gas-phase dissociation OAc⁺ (rearranged) → CO2⁺ + CH3, parent molecule: the neutral radical of the acetato ligand | ωB97M-V//ωB97X-D3(BJ) (remark: not checked against measurements) | ΔE of dissociation at 0 K: 5.46 eV
Si-I, vanadium interstitial defect, lowest-energy configuration for each charge state | r²SCAN (remark: the spin is unsure) | isotropic elastic dipole in charge state +1 with the Fermi level at the VBM (positive for lattice expansion): 3.8 eV
AlN (P63mc), C_N at the (0001) I2 stacking fault, q = -1 | r²SCAN | QTAIM charge of C in the site adjacent to the fault plane: -3.07 e | shortest interatomic distance from C at the site adjacent to the fault plane (closest site): 1.893 Å | net atomic charge of C from Bader analysis, far from the fault: -3.09 e | shortest interatomic distance to C at a site far from the fault: 1.888 Å
free pair of neutral scandium and yttrium atoms, lowest state found, φ defined by V(r) = (Z_1Z_2e²/4πε_0r)φ(r) | scalar-relativistic r2SCAN (remark: not checked against measurements) | screening function at an interatomic distance of 0.6 Å: 0.0424 | screening function at an interatomic distance of 0.7 Å: 0.0303 | screening function at an interatomic distance of 0.8 Å: 0.0217 | screening function at an interatomic distance of 0.9 Å: 0.0153 | screening function at an interatomic distance of 1 Å: 0.0109 | screening function at an interatomic distance of 1.1 Å: 0.00788
Ru (Fm-3m), Zr on Ru's site at the coherent twin boundary on (111) | r²SCAN (remark: not checked against measurements) | segregation energy at the site closest to the fault plane (negative = bound): 0.274 eV | minimum segregation energy among sites near the fault, negative if attractive: -0.100 eV
Ta replacing Al at the 180° (21-30) DW in wurtzite-phase AlN, array of kinks spaced 2.5 cells apart on an IDB*, wall moves as the kinks move, defect of charge +2, wall area 82 Å²/defect | LDA on r2SCAN+rVV10 geometries (remark: not checked against measurements; uncorrected for its images' field, which can attract the wall) | defect-to-DW binding energy (positive means attraction): 0.105 eV | energy difference between the two domains (absolute value): 0.000 eV
clean GaAs(110), surface Ga atom (bonded to 3 As, and to Cl of the adsorbate; 0.3 Å below the adsorbate-free surface's top heavy atom) beside reacted HCl (split into Cl (on Ga) and H (on As)), 0.74 nm⁻² coverage | HSE06 ΔSCF on r2SCAN+rVV10 geometries (remark: its lab check passed, but had no case like this; its calibration, in a metal, may not carry over; other products may be lower) | binding energy E_b of the gallium 2p3/2 level with respect to the vacuum level of the surface without adsorbates (calibrated to one measured line): 1121.57 eV
PdAl (P213), averaged over orientations, single crystal with fully diffuse surfaces | PBEsol + a Boltzmann size-effect model (remark: not checked against measurements; its bulk resistivity comes from a calculation that missed its lab check; leaves out conduction by topological surface states) | ρ(295 K) of a square wire, w = h = 5 nm: 50.5 μΩ·cm | ρ(295 K) of a square wire, w = h = 10 nm: 32.0 μΩ·cm | ρ(295 K) of a square wire, w = h = 20 nm: 22.5 μΩ·cm | ρ(295 K) of a square wire, w = h = 50 nm: 16.8 μΩ·cm
O vacancy in amorphous In–Ga–Zn–O with a cation ratio In:Ga:Zn of 1:2:1, 171-atom cell, configuration 5 | HISS (remark: a learned potential made the glass; not checked against measurements; corrected for the glass's own relaxation) | trap depth below E_C of the (+2/0) level, with the energetically preferred site taken for each charge: 0.57 eV
beta-SiC, aluminum-for-carbon substitution, charge state +1, 2 unpaired electrons, free-carrier scattering neglected, defect concentration 1 × 10²⁰ cm⁻³ | PBEsol (partly with r2SCAN force constants) + T-matrix and Boltzmann transport (remark: the same calculation in r2SCAN missed its lab check on dopants that give free carriers; leaves out scattering by the defect's spin or reorientation; may not be converged in the phonon mesh; rough, as its electronic state depends on the k-points; sensitive to a small gap between the defect's levels) | phonon thermal conductivity at 300 K with the defect's mass mismatch but unchanged force constants: 411 W/mK
a-In–Ga–Zn–O with cation ratio In:Ga:Zn = 1:3:6, O atom (bonded to 1 Ga and 3 Zn at 1.88 to 2.07 Å), pristine, quenched model 1 | r2SCAN with semicore states (remark: such values missed their lab check; a learned potential made the glass) | ¹⁷O quadrupole coupling constant (C_Q): -3.27 MHz
fluorinated α-Al2O3(0001), with 15.3 bridging F per nm², etch step *AlF3 + *O + HF(g) + HF(g) → *AlF3-F + *O-H + HF(g) (HF splitting its H-F bond over AlF3 and O, with a second HF as the proton's relay), 1.37 nm² cell | rev-vdW-DF2//r2SCAN+rVV10 (remark: not checked against measurements; a lower path may exist; a surface atom is also pulled from its site) | E_a from the adsorbed state: 3.68 eV | energy of the transition state relative to the isolated reactants: 3.21 eV | reverse barrier from the adsorbed products: 3.24 eV
the reaction HN(CH3)2* → N(CH3)2* + H* on Si-terminated TiSi(210) (axes b < c < a) | RPBE//rev-vdW-DF2 (remark: not checked against measurements) | ΔE of reaction with adsorbates at infinite separation: 0.58 eV
t-ZrO2 (P42/nmc), lattice-matched to the polar phase's (011) plane under +2% biaxial strain, in its own preferred orientation by energy | r2SCAN+rVV10 | cell volume per cation: 34.71 Å3 | half the trace of the in-plane stress tensor (tensile positive): 5.5 GPa
polar orthorhombic (Pca21) ZrO2 with Y on 6.25% of the cation sites, Si on 3.12% of the cation sites and compensating vacancies on 1.56% of the O sites, stress-free, one quasi-random Zr29Y2SiO63 cell, single domain, axis 1 the long one and 3 along the polarization as counted from fluorite | r2SCAN+rVV10 (remark: not checked against measurements) | stiffness coefficient C11: 331 GPa | stiffness coefficient C22: 371 GPa | stiffness coefficient C33: 371 GPa | stiffness coefficient C23: 127 GPa | stiffness coefficient C13: 113 GPa | stiffness coefficient C12: 136 GPa
cyclic CH2CH2CH2CH2CH2 adsorbed on Si-terminated CoSi2(111) | rev-vdW-DF2 (remark: this method missed its lab check on binding energies) | free energy of adsorption with harmonic vibrational contributions at 200 °C and 10 Pa: 0.75 eV | free energy of adsorption with harmonic vibrational contributions at 300 °C and 10 Pa: 0.98 eV | free energy of adsorption with harmonic vibrational contributions at 400 °C and 10 Pa: 1.20 eV
gaseous BCl2(acac)⁻, doublet, anion of: (acetylacetonato)dichloroborane | ωB97X-D3(BJ) | max. Hirshfeld spin on any one Cl atom: 0.01 | Hirshfeld spin population on the acetylacetonato ligand: 0.97
uncharged 180° domain wall in an NbOI2-type monolayer of NbOCl2, at +2% strain along the metal-oxygen chain axis with the other axis held, started between two pairs of chains, two walls per 4 cells | GGA-PBEsol (remark: not checked against measurements; the wall may be at a saddle, and functionals differ widely) | domain wall energy (negative if stripe domains are favored): 0.67 meV/Å | wall width (from the steepest gradient between rows): 3.7 Å | ratio of the peak polar displacement between domain walls to that of the monodomain layer: 1
gaseous VCl3(OEt)⁻, triplet, anion of: trichloro(ethoxo)vanadium | ωB97X-D3(BJ) | r(V-Cl) (center to ligand): 2.273 Å | V–O interatomic distance: 1.806 Å | smallest Cl–V–Cl valence angle: 108 degrees | largest angle subtended at V by two Cl atoms: 111 degrees | smallest Cl–V–O valence angle: 106 degrees | ∠(Cl–V–O)_max: 113 degrees
Mg and Ta co-doped wurtzite AlN (16.7% and 8.33% of cation sites, respectively), (0001) film, +2% biaxial strain, Al36Mg8Ta4N48 SQS cell, homogeneous polarization switching via the h-BN-like structure | r2SCAN+rVV10 | volume per cation site at the transition state: 19.75 Å3 | c/a at the transition state: 1.337 | calculated energy gap (at the transition state): 0.86 eV
aqueous equilibrium [Y(H2O)8]³⁺ + C6H5O7³⁻ ⇌ [Y(C6H5O7)(H2O)5] + 3 H2O, ligand, in any protonation state: citrate | LC-ωPBE-D3(BJ)/SMD//B3LYP-D4 with no outer waters (remark: the same calculation in ωB97M-V/SMD missed its lab check; the method's mean absolute error on like measurements is 8.8 log units) | log stability constant (log₁₀ K) at 25 °C: 24.0
N-doped 4H-SiC (P6₃mc, 1.0×10²¹ cm⁻³, 2.08% of Si sites substituted), periodically repeated neutral dopants, h site coordinated by 4 C, r2SCAN lattice constants of the pristine host, site symmetry 3m, no SOC | HSE06 on r2SCAN geometries (remark: not checked against measurements; another form is close in energy, and other methods may prefer it) | total moment μ_tot per dopant: 1 μ_B | N local moment: 0.22 μ_B | magnetic moment μ_NN on the neighbors of N: 0.29 μ_B
indium zinc oxide (amorphous, 5 In per 1 Zn), O atom (bonded to 3 In and 1 Zn; 2.73 Å from the defect) at interstitial H (charge +1; as a hydroxyl; nearest metals In at 2.6 Å, In at 2.7 Å, In at 2.9 Å, In at 3.0 Å and In at 3.2 Å) | LAK on r2SCAN geometries (remark: such values missed their lab check; a learned potential made the glass) | ¹⁷O quadrupole coupling constant (C_Q): -2.55 MHz
reaction SiBr2I* → SiBr2* + I* on Si-terminated ZrSi2(021) (axes c < a < b) | RPBE//rev-vdW-DF2 (remark: not checked against measurements) | ΔE of reaction with adsorbates at infinite separation: -1.04 eV
antipolar orthorhombic (Pbca) ZrO2 with Mg on 3.12% of the cation sites and compensating vacancies on 1.56% of the O sites, clamped to the polar phase's (001) plane at +1% biaxial strain, in its own lowest orientation, one quasi-random Zr31MgO63 cell | r2SCAN+rVV10 (remark: not checked against measurements) | shortest cell edge in the pseudocubic setting: 4.997 Å | intermediate pseudocubic lattice constant: 5.109 Å | longest pseudocubic axis: 5.314 Å
RhP3 (Im-3), r2SCAN structure | LAK (remark: its Fermi surface is small, so slight doping could change this greatly) | specific Sharvin conductance, (001) plane: 0.0164 ×10¹⁵ S/m² | specific Sharvin conductance, (110) plane: 0.0162 ×10¹⁵ S/m² | specific Sharvin conductance, (111) plane: 0.0163 ×10¹⁵ S/m²
AlCl3I adsorbed on an aluminum-terminated γ-TiAl(110) slab | RPBE//rev-vdW-DF2 (remark: the same calculation in rev-vdW-DF2 missed its lab check; some starts fell apart, so it may be short-lived) | formation energy referenced to solid Al and gas-phase HCl, HI and H2: -4.77 eV
substitutional Ti on the Cu sublattice at the (211) twin boundary in θ-CuAl2, one solute per 0.74 nm² of boundary area | r²SCAN (remark: not checked against measurements; a lower, rearranged form isn't counted) | solute segregation energy to the energetically preferred site from a substitutional site in bulk CuAl2 (negative if bound): -0.73 eV
w-GaN(0001) capacitor (Mo(110) electrodes, shorted, V = 0), film: 8 cation layers, single domain, electrodes: BCC Mo strained to film, interfaces: abrupt | HSE06 band edges on the r2SCAN+rVV10 line-up (remark: this method missed its lab check; a band edge is near the Fermi level in r2SCAN+rVV10, so carriers may spill into the film; in GaN, electron barriers came out too high and hole barriers too low) | n-type Schottky barrier with polarisation pointing away from the interface: 0.58 eV | electron SBH at the interface on the head side of the polarization vector: 1.74 eV | Φ_p (P pointing away from the interface): 2.66 eV | p-type SBH (polarization into the interface): 1.50 eV
gaseous ZrCl, name: zirconium monochloride | binary-encounter-Bethe (BEB) theory on Hartree-Fock orbitals with an ωB97M-V threshold (remark: not checked against measurements; Hartree-Fock's electronic state may differ from DFT's; a ground state's spin is unsure) | electron-impact total ionization cross section (TICS) at 50 eV: 9.39 Å² | electron-impact total ionization cross section (TICS) at 70 eV: 9.30 Å² | electron-impact total ionization cross section (TICS) at 100 eV: 8.63 Å² | electron-impact total ionization cross section (TICS) at 200 eV: 6.47 Å² | electron-impact total ionization cross section (TICS) at 500 eV: 3.65 Å² | electron-impact total ionization cross section (TICS) at 1000 eV: 2.18 Å²
Fe (Im-3m), C at a vacancy trap site, FM, C coordinated by 5 Fe | RPBE | shortest carbon-iron distance: 1.93 Å | d(C–V_Fe) with the vacancy at the nearest ideal Fe site: 1.14 Å
wz-AlN:B (16.7 at.% of cations) with B in unbroken [0001] columns, Al40B8N48 cell at zero stress, most favorable ferroelectric switching path found without constraints in 48 formula units | r²SCAN (remark: not checked against measurements) | switching barrier E_b: 87.0 meV per formula unit